First-principles data

Compound  Case  Method  Remark  Smallest bond length d(Se–H) [Å]  Se-H bond length (max) [Å]  Se–Hf bond length to the surface [Å]  z coordinate relative to the highest non-hydrogen atom of the slab without adsorbate [Å]
amorphous HfO2 surface at a coverage of 6.7 OH per nm²  Se atom (bonded to 2 H, and to Hf of the surface) of intact adsorbed H2Se, at a coverage of 0.84/nm²  r2SCAN+rVV10  one small patch, and a learned potential made the glass  1.47  1.48  3.19  -0.9